First-principles data

DD-PBE0 on HSE06 geometries run on AlN, C_N, charge +2, spin 1/2, about Cs symmetry, nucleus: Al with 3 N at 1.84 to 1.89 Å and 1 C at 2.30 Å, 2.3 Å from the atom with the most spin, mean of 2 alike (remark: this charge is never the stable one; the ground state is unsure) finished: quadrupole coupling constant C_Q(²⁷Al) = 16.8 MHz, Voronoi atomic spin population ρ = 0.052 electrons
r2SCAN on HSE06 geometries run on theta-Al2O3 in C2/m, vacancy of Al, charge 0, spin 3/2, on the Al site with 4 O at a mean 1.77 Å, about C2 symmetry, nucleus: Al with 6 O at 1.82 to 1.95 Å, part of the defect, 3.58 Å from the atom with the most spin (remark: the ground state is unsure) finished: quadrupole coupling constant C_Q(²⁷Al) = 5.98 MHz, Voronoi atomic spin population ρ = -0.009 electrons